DFT results

When an O atom (bonded to 1 In and 2 Ga; 2.89 Å from the defect) at an O vacancy (charge 0; the missing O was bonded to 1 In and 2 Ga; nearest metals Ga at 1.4 Å, In at 2.0 Å, Ga at 2.7 Å, Ga at 2.9 Å and Ga at 3.3 Å) in amorphous oxide of In and Ga in the atomic ratio 1:5 is calculated with r²SCAN (remark: not checked against measurements; a learned potential made the glass; with the core hole its sign may differ), the O 1s BE shift (initial state only) vs. mean O BE of the defect-free film is -0.14 eV and the initial-state O 1s core-level shift (CLS) from the same atom's binding energy in the pristine structure is -0.13 eV.
When an O atom (bonded to 2 In and 1 Ga; 3.19 Å from the defect) at an O vacancy holding one H (charge +1; as H on metal; the missing O was bonded to 1 In, 1 Ga and 1 Zn; nearest metals Ga at 1.9 Å, Zn at 2.2 Å, Zn at 2.7 Å, In at 3.0 Å and Ga at 3.7 Å) in In-Ga-Zn oxide (amorphous, 2:1:2 metal atomic ratio) is calculated with r²SCAN (remark: not checked against measurements; a learned potential made the glass; without the cell's charged background, about 0.2 eV higher per unit of positive charge; with the core hole its sign may differ), the O 1s BE shift (initial state only) vs. mean O BE of the defect-free film is 0.42 eV and the initial-state O 1s core-level shift (CLS) from the same atom's binding energy in the pristine structure is 0.01 eV.
We ran r²SCAN on an O atom (bonded to 1 In, 1 Ga and 1 Zn; 2.80 Å from the defect) at an O vacancy with one H 4.0 Å away (charge -1; as H on metal; the missing O was bonded to 1 In, 1 Ga and 1 Zn; the metals nearest to the vacant site are Ga at 1.4 Å, In at 1.7 Å, Zn at 2.2 Å, Zn at 3.3 Å and In at 3.5 Å) in amorphous InGaZnO4 (remark: not checked against measurements; a learned potential made the glass; metals trap two of the electrons, and in HSE06 such forms are almost never as stable as charge +1; without the cell's charged background, about 0.2 eV higher per unit of positive charge; with the core hole its sign may differ) and found that its O 1s BE shift (initial state only) vs. mean O BE of the defect-free film is -0.12 eV and its initial-state O 1s core-level shift (CLS) from the same atom's binding energy in the pristine structure is 0.30 eV.
We ran r²SCAN on an O atom (bonded to 2 Ga and 1 Zn; 2.86 Å from the defect) at an O vacancy with one H 3.4 Å away (charge +1; as H on metal; the missing O was bonded to 2 Ga and 1 Zn; the metals nearest to the vacant site are Ga at 1.7 Å, Ga at 2.0 Å, Zn at 2.1 Å, Ga at 3.3 Å and Zn at 3.4 Å) in amorphous oxide of Ga and Zn in the atomic ratio 2:1 (remark: not checked against measurements; a learned potential made the glass; without the cell's charged background, about 0.2 eV higher per unit of positive charge; with the core hole its sign may differ) and found that its O 1s BE shift (initial state only) vs. mean O BE of the defect-free film is 0.04 eV and its initial-state O 1s core-level shift (CLS) from the same atom's binding energy in the pristine structure is -0.07 eV.
We ran r²SCAN on an O atom (bonded to 3 In; 3.92 Å from the defect) at interstitial H (charge -1; as H on metal; nearest metals Ga at 1.7 Å, In at 1.9 Å, Ga at 3.0 Å, In at 3.2 Å and In at 3.4 Å) in amorphous oxide of In and Ga in the atomic ratio 2:1 (remark: not checked against measurements; a learned potential made the glass; the structure isn't a minimum in HSE06; usually not the lowest form at this charge; without the cell's charged background, about 0.2 eV higher per unit of positive charge; with the core hole its sign may differ) and found that its O 1s BE shift (initial state only) vs. mean O BE of the defect-free film is -0.32 eV and its initial-state O 1s core-level shift (CLS) from the same atom's binding energy in the pristine structure is -0.04 eV.
We ran r²SCAN on an O atom (bonded to 3 In and 1 Zn; 2.82 Å from the defect) at interstitial H (charge +1; as a hydroxyl; nearest metals Zn at 2.3 Å, Zn at 2.4 Å, In at 2.5 Å, Zn at 2.5 Å and Zn at 2.6 Å) in amorphous oxide of In and Zn in the atomic ratio 1:2 (remark: not checked against measurements; a learned potential made the glass; without the cell's charged background, about 0.2 eV higher per unit of positive charge; with the core hole its sign may differ) and found that its O 1s BE shift (initial state only) vs. mean O BE of the defect-free film is 0.05 eV and its initial-state O 1s core-level shift (CLS) from the same atom's binding energy in the pristine structure is 0.00 eV.
We ran r²SCAN on an O atom (bonded to 3 In and 1 Zn; 3.12 Å from the defect) at an O vacancy holding two H (charge +2; as one H on metal and a hydroxyl; the missing O was bonded to 3 In and 1 Zn; nearest metals Zn at 1.8 Å, In at 2.2 Å, In at 2.3 Å, In at 2.8 Å and In at 3.0 Å) in amorphous oxide of In and Zn in the atomic ratio 1:1 (remark: not checked against measurements; a learned potential made the glass; without the cell's charged background, about 0.2 eV higher per unit of positive charge; with the core hole its sign may differ) and found that its O 1s BE shift (initial state only) vs. mean O BE of the defect-free film is 0.45 eV and its initial-state O 1s core-level shift (CLS) from the same atom's binding energy in the pristine structure is 0.12 eV.
When an O atom (bonded to 3 In and 1 Ga; 2.72 Å from the defect) at an O vacancy (charge 0; the missing O was bonded to 2 In and 2 Ga; nearest metals Ga at 1.6 Å, In at 2.0 Å, In at 2.2 Å, Ga at 2.2 Å and Zn at 3.5 Å) in In-Ga-Zn oxide (amorphous, 2:3:1 metal atomic ratio) is calculated with r²SCAN (remark: not checked against measurements; a learned potential made the glass; with the core hole its sign may differ), the O 1s BE shift (initial state only) vs. mean O BE of the defect-free film is 0.08 eV and the initial-state O 1s core-level shift (CLS) from the same atom's binding energy in the pristine structure is 0.23 eV.
We ran r²SCAN on an O atom (bonded to 2 In, 1 Ga and 1 Zn; 2.54 Å from the defect) at an O vacancy (charge +2; the missing O was bonded to 2 In and 2 Zn; nearest metals In at 2.3 Å, In at 2.5 Å, Zn at 2.5 Å, Zn at 2.7 Å and Zn at 2.8 Å) in amorphous In-Ga-Zn oxide (In:Ga:Zn = 5:1:3) (remark: not checked against measurements; a learned potential made the glass; includes a lasting rearrangement of the glass; without the cell's charged background, about 0.2 eV higher per unit of positive charge; with the core hole its sign may differ) and found that its O 1s BE shift (initial state only) vs. mean O BE of the defect-free film is 0.64 eV and its initial-state O 1s core-level shift (CLS) from the same atom's binding energy in the pristine structure is 0.26 eV.
We ran r²SCAN on interstitial H (charge +1) in In-Ga-Zn oxide (amorphous, 3:1:1 metal atomic ratio) (remark: not checked against measurements; a learned potential made the glass; without the cell's charged background, about 0.2 eV higher per unit of positive charge; with the core hole its sign may differ; some sites aren't minima in HSE06; some sites include a lasting rearrangement of the glass) and found that its initial-state O 1s binding energy shift (averaged over non-hydroxyl O within 4 Å of the defect, relative to the same atoms in the defect-free structure, mean of 32 sites) is 0.10 eV, its initial-state O 1s binding energy shift (averaged over non-hydroxyl O within 4 Å of the defect, relative to the same atoms in the defect-free structure, minimum of 32 sites) is -0.18 eV and its initial-state O 1s ⟨EB(with defect) − EB(without defect)⟩ over the same non-OH O atoms within 4 Å of the defect (maximum of 32 sites) is 0.22 eV.
When an O atom (bonded to 1 In, 1 Ga and 2 Zn; 3.31 Å from the defect) at interstitial H (charge -1; as a hydroxyl; nearest metals Zn at 2.7 Å, In at 2.7 Å, In at 3.1 Å, Zn at 3.2 Å and Ga at 3.3 Å) in In-Ga-Zn oxide (amorphous, 1:4:1 metal atomic ratio) is calculated with r²SCAN (remark: not checked against measurements; a learned potential made the glass; metals trap two of the electrons, and in HSE06 such forms are almost never as stable as charge +1; without the cell's charged background, about 0.2 eV higher per unit of positive charge; with the core hole its sign may differ), the O 1s BE shift (initial state only) vs. mean O BE of the defect-free film is -0.14 eV and the initial-state O 1s core-level shift (CLS) from the same atom's binding energy in the pristine structure is 0.03 eV.
We ran r²SCAN on an O atom (bonded to 3 Ga; 3.79 Å from the defect) at two interstitial H from a split H2 (charge 0; as one H on metal and a hydroxyl; the metals nearest to either H are In at 1.8 Å, Ga at 2.3 Å, In at 2.7 Å, In at 2.7 Å and In at 2.8 Å) in amorphous oxide of In and Ga in the atomic ratio 1:1 (remark: not checked against measurements; a learned potential made the glass; with the core hole its sign may differ) and found that its O 1s BE shift (initial state only) vs. mean O BE of the defect-free film is 0.14 eV and its initial-state O 1s core-level shift (CLS) from the same atom's binding energy in the pristine structure is -0.05 eV.